Calculated properties

crystal  case  theory  remark  result
α-cristobalite SiO2(101) with 4.9 F per nm²  etch step (*O)2SiF2 + H2O(g) → (*O)SiF2(OH) + *OH (H2O breaking the Si-O back bond; once the site has reacted with 1 HF), 1.63 nm² cell  HSE06-D3(BJ)//r2SCAN+rVV10 with a CCSD(T) cluster correction  r2SCAN+rVV10 missed its lab check on barriers; a lower path may exist  activation energy Ea with respect to the adsorbed reactant state 1.34 eV; ΔE‡ measured from the separated reactants 1.12 eV; backward activation energy Ea,b 1.05 eV; overall energy barrier (largest rise from any state to a later one) 1.34 eV
Cl-terminated Si₀.₅Ge₀.₅(100)-(2×1) (one Cl per dimer atom)  reaction Cl* + B2H6 → H* + B2H5Cl, 1.22 nm² supercell  rev-vdW-DF2//r2SCAN+rVV10  r2SCAN+rVV10 missed its lab check on barriers; a lower path may exist; one random arrangement of the alloy  reaction barrier from the adsorbed state 1.62 eV; transition-state energy referenced to the reactants at infinite separation 1.45 eV
F-terminated Si(111) with one F per top-layer Si atom  etch step (*Si)SiF3 + F(g) → *Si• + SiF4(g) (F• breaking the last Si-Si back bond; once the site has reacted with 2 F2), 1.15 nm² surface cell  r2SCAN+rVV10  this method missed its lab check on barriers; an adsorbed atom starts beneath the surface; no saddle was found; semilocal DFT tends to lower or remove radicals' barriers  activation barrier relative to the initial state 0.00 eV
bare W(110)  reaction Hthd → thd* + H* (by O-H scission; Hthd = 2,2,6,6-tetramethyl-3,5-heptanedione (enol)), 1.48 nm² cell  rev-vdW-DF2//r2SCAN+rVV10  r2SCAN+rVV10 missed its lab check on barriers  reaction barrier from the adsorbed state 0.92 eV; transition-state energy referenced to the reactants at infinite separation -1.77 eV
bare α-Al2O3(1-102)  etch step HCl(g) → Cl (on 1 Al) + H (on 1 O) (HCl splitting its H-Cl bond, starting over Al and O), 1.22 nm² cell  r2SCAN+rVV10  not checked against measurements; no saddle was found; the barrier from the intact adsorbed state is unknown  activation barrier relative to the initial state 0.00 eV
Pt(111) (clean surface)  reaction pyridine → C5H4N* + H* (by C-H scission), 1.07 nm² supercell  RPBE//r2SCAN+rVV10  r2SCAN+rVV10 missed its lab check on barriers; its electronic state is in doubt  reaction barrier from the adsorbed state 0.27 eV; transition-state energy referenced to the reactants at infinite separation 0.45 eV
Cl-covered Mo(110) (5.4 Cl atoms per nm² on the terrace)  etch step *MoO2Cl + *Cl → MoO2Cl2(g) (the Mo is an adatom, and takes Cl from the terrace), 1.12 nm² surface cell  RPBE//r2SCAN+rVV10  not checked against measurements  activation barrier relative to the initial state 0.14 eV; reverse activation barrier relative to the adsorbed products 0.19 eV; overall activation energy with desorption included, taken as the largest climb from any state to a later one 2.25 eV
a-Si₃N₄ with 4.3 F/nm² and 4.3 NH/nm²  reaction N-H* + Hf(NMe2)4 → N-Hf(NMe2)3* + HNMe2 (Hf(NMe2)4 = tetrakis(dimethylamido)hafnium), 1.16 nm² supercell  rev-vdW-DF2//r2SCAN+rVV10  r2SCAN+rVV10 missed its lab check on barriers; crowded by its periodic images; its edge-sharing tetrahedra may be unusually reactive; one patch of a glass that a learned potential made; the slab has a lower form  reaction barrier from the adsorbed state 0.55 eV; transition-state energy referenced to the reactants at infinite separation -0.64 eV
anatase TiO₂(101) covered with 10.3 F per nm²  ligand transfer F* + Si(CH3)4 → CH3* + SiF(CH3)3, which hands CH3 to a top Ti atom (originally bonded to 4 O and 2 F), 1.16 nm² surface cell  HSE06-D3(BJ)//r2SCAN+rVV10  r2SCAN+rVV10 missed its lab check on barriers  energy barrier from the adsorbed state 2.07 eV; energy of the TS referenced to the separated reactants 1.62 eV; reverse activation barrier relative to the adsorbed products 1.86 eV; overall activation energy with desorption included, taken as the largest climb from any state to a later one 2.07 eV
amorphous HfO2 with 6.7 OH per nm²  reaction O-H* + Ru(PhEt)(Et-chd) → O-Ru(PhEt)(Et-chd·H)* (Ru(PhEt)(Et-chd) = (1-ethyl-1,4-cyclohexadiene)(ethylbenzene)ruthenium), 1.19 nm² cell  ωB97M-V//r2SCAN+rVV10  r2SCAN+rVV10 missed its lab check on barriers; a lower path may exist; a structure isn't fully relaxed; crowded by its periodic images; one patch of a glass that a learned potential made  reaction barrier from the adsorbed state 1.42 eV; transition-state energy referenced to the reactants at infinite separation -0.12 eV
(10-10) face of AlN with one F adsorbed on each topmost Al site and one H on each topmost N site  etch step *AlF + HF(g) → *AlF-F + H (on 1 N) (HF splitting its H-F bond), 0.93 nm² surface cell  HSE06-D3(BJ)//r2SCAN+rVV10  not checked against measurements; a higher saddle may lie on the way; the saddle covers only a later part of the step  activation energy Ea with respect to the adsorbed reactant state 1.74 eV; ΔE‡ measured from the separated reactants 1.26 eV
a-Ta₂O₅ (4.7 OH/nm²)  reaction O-H* + Ru(PhEt)(Et-chd) → O-Ru(PhEt)(Et-chd·H)* (Ru(PhEt)(Et-chd) = (1-ethyl-1,4-cyclohexadiene)(ethylbenzene)ruthenium), 1.27 nm² supercell  rev-vdW-DF2//r2SCAN+rVV10  r2SCAN+rVV10 missed its lab check on barriers; a lower path may exist; a structure isn't fully relaxed; one patch of a glass that a learned potential made; the slab has a lower form  reaction barrier from the adsorbed state 0.66 eV; transition-state energy referenced to the reactants at infinite separation -0.60 eV